According to DFT-HSE06, chalcopyrite AgGaS2 (space group I-42d) (+2.4% uniaxial strain along [110]) has an a-axis lattice constant of 5.842 Å, a length of lattice vector c of 10.28 Å, a volumetric mass density of 4.578 g cm⁻³, a mean distance to the closest neighbouring atom of 2.362 Å, a shortest S–X distance (X in the first shell) of 2.291 Å and a first-shell S bond distance (max.) of 2.600 Å. Experiment gives unstrained AgGaS2 (I-42d) a density of 4.702 g/cm³ (298 K). Experiment gives unstrained AgGaS2 (chalcopyrite, I-42d) a = 5.755, c = 10.28 Å (298 K).